We ran PBE+D3(BJ) on Ga3AlN4 [Pm] and found that its calculated energy gap is 2.5 eV. As measured, Al0.25Ga0.75N (alloy) has an optical gap of 4.2 eV (film, nanostructure, 10 K, approximate absorption edge, waveguide layer in GaN quantum dot heterostructure, photoluminescence excitation).